Computed values

## substitutional nitrogen (N_O) near the interface in an amorphous HfO2-on-InGa3Zn2O8 stack, both layers amorphous, d_int = 6.4 Å (in a-InGa3Zn2O8, from interface #1)
HISS results
remark: one site in one model; the same calculation in HSE06 missed its lab check
transition level above valence band of amorphous InGa3Zn2O8 (+1/0): 2.01 eV
transition level above valence band of amorphous InGa3Zn2O8 (0/-1): 2.32 eV

## missing O atom near the interface of amorphous Al2O3 with amorphous InGa3Zn2O8, a-Al2O3 side, 4.0 Å from interface 2, site with 3 Al nearest neighbors
HISS results
remark: one site in one model; a metastable level in HSE06; the same calculation in HSE06 missed its lab check
transition level above valence band of amorphous InGa3Zn2O8 (+1/0): 3.47 eV